DFT results

| Crystal | Symmetry | Theory | Result |
|---|---|---|---|
| ScV2Ga4 | I4/mmm | r2SCAN | mean net atomic charge of Sc from Bader analysis 1.50 e; mean net atomic charge of V from Bader analysis 0.68 e; mean net atomic charge of Ga from Bader analysis -0.72 e |
| Zn16NiSc2 | R3m | r2SCAN | mean net atomic charge of Sc from Bader analysis 1.54 e; mean net atomic charge of Ni from Bader analysis -0.40 e; mean net atomic charge of Zn from Bader analysis -0.17 e |
| C6H8N2O | P21/c | r2SCAN+rVV10 | mean net atomic charge of C from Bader analysis 0.50 e; mean net atomic charge of H from Bader analysis 0.11 e; mean net atomic charge of O from Bader analysis -1.25 e; mean net atomic charge of N from Bader analysis -1.33 e |
| Pt6BaB3 | P1 | r2SCAN | mean net atomic charge of Ba from Bader analysis 1.38 e; mean net atomic charge of Pt from Bader analysis -0.44 e; mean net atomic charge of B from Bader analysis 0.42 e |
| ordered SrAu3In0.5Ga0.5 | C2/m | r2SCAN | mean net atomic charge of Sr from Bader analysis 1.50 e; mean net atomic charge of Au from Bader analysis -0.67 e; mean net atomic charge of In from Bader analysis 0.50 e; mean net atomic charge of Ga from Bader analysis 0.54 e |
| VAg3S4 | Pmn21 | r2SCAN | mean net atomic charge of Ag from Bader analysis 0.50 e; mean net atomic charge of V from Bader analysis 1.61 e; mean net atomic charge of S from Bader analysis -0.77 e |
| β-copper pyrovanadate | - | r2SCAN | mean net atomic charge of Cu from Bader analysis 1.30 e; mean net atomic charge of V from Bader analysis 2.28 e; mean net atomic charge of O from Bader analysis -1.02 e |
| lithium tellurite | P-1 | r2SCAN+rVV10 | mean net atomic charge of Li from Bader analysis 0.90 e; mean net atomic charge of Te from Bader analysis 2.28 e; mean net atomic charge of O from Bader analysis -1.36 e |